Simulation summary

[DFT-PBE] orthorhombic CaMgF₄ (calcium magnesium fluoride) (No. 36), under 16 GPa pressure: volume = 10.9 Å3/atom
[PET-MAD-S 1.6 (machine-learned potential)] monoclinic InGa₅Sb₆ (indium gallium antimonide) (No. 8): volume = 29.9 Å3/atom